C26H28N4O10 [P-1] was studied in r²SCAN+rVV10, where its hole mass along the a-axis equals 3.4 m_0. GaSiAsSe [P3m1] was studied in r²SCAN+rVV10, where its effective mass of holes in the a–b plane equals 1.3 m_0 and its hole effective mass along the c axis equals 0.14 m_0. Within DFT-r2SCAN, Mo3InLiK2O12 [P21] is found to have an effective mass of holes in the b direction of 14 m_0 and a mh* (2° from a) of 20 m_0. AlGaCdTe4 [I-4] was studied in r²SCAN+rVV10, where its effective mass of holes in the a–b plane equals 0.59 m_0 and its hole effective mass along the c axis equals 0.63 m_0. ScAgCaS3 [Cmcm] was studied in DFT-r2SCAN, where its hole effective mass along the c axis equals 0.45 m_0, its hole mass along the a-axis equals 1.2 m_0 and its effective mass of holes in the b direction equals 2.9 m_0. Within r²SCAN+rVV10, C14H12CoN4O5 [C2/m] is found to have an effective mass of holes in the b direction of 4.2 m_0. MnCd2PbCl8 [P2/m] was studied in r²SCAN+U+rVV10, where its m*h (∥ [10−1]) equals 0.77 m_0, its effective mass of holes in the b direction equals 1.1 m_0 and its hole effective mass along a direction 3° from [101] equals 8.3 m_0. Within r²SCAN+U, FeB2O4 [P-1] is found to have a hole effective mass mh* at 38° from the (100) normal of 9.4 m_0 and a mh at 27° to the (001) plane normal of 31 m_0.